First-principles data

r2SCAN gives AuBe7Mg8P32Si16 (I-4) a shear modulus of 48 GPa and a Young's modulus of 122 GPa.